{"compound": "GePd2", "space_group": "P4/nmm", "method": "r2SCAN", "average volume per atom [Å3/atom]": 15.5}
{"compound": "AlGaO2Zr12", "space_group": "R-3", "system": "under biaxial strain of +1% in the (0001) plane", "method": "r2SCAN", "average volume per atom [Å3/atom]": 20.0}